crystal & space group & theory & lowest optical phonon at the zone centre (negative if imaginary) [cm⁻¹] & mean electronic relative permittivity & long-wavelength refractive index (mean over directions) & birefringence (extraordinary less ordinary index) \\
\hline
rhombohedral K$_{2}$BaSrI$_{6}$ & R3, no. 146 & r2SCAN & 28.00 & 2.904 & 1.704 & 0.000 \\